Q: What does r2SCAN give for tetragonal FeCo2Pt3Ni2 (No. 99)?
A: The net magnetic moment μ is 1.23 μB per atom.

Task: estimate the LDA (VWN) result for Rh2CoAl3 (P4/mmm).
Answer: net magnetic moment μ 0.00 μB per atom

Q: What does MVS give for a (10-10)-oriented trigonal MnFe surface (No. 164) (8.5 Å thin film)?
A: The net magnetic moment μ is 2.96 μB per atom.

Task: estimate the LDA result for trigonal Co2Ag (No. 164).
Answer: net magnetic moment μ 1.06 μB per atom

Q: What does r2SCAN give for monoclinic Ag2Cr2SnS6 (No. 12)?
A: The net magnetic moment μ is 0.55 μB per atom.

Q: What does LDA give for a (010)-oriented monoclinic Rb4IrO4 surface (No. 12) (9.7 Å thin film)?
A: The net magnetic moment μ is 0.31 μB per atom.

Task: estimate the optPBE-vdW result for a (111)-oriented cubic Ni8N surface (No. 225) (16.4 Å thin film).
Answer: net magnetic moment μ 0.27 μB per atom

Q: What does HSE06 give for a (11-20)-oriented rhombohedral Ba2RhNi surface (No. 160) (4.2 Å thin film)?
A: The net magnetic moment μ is 0.23 μB per atom.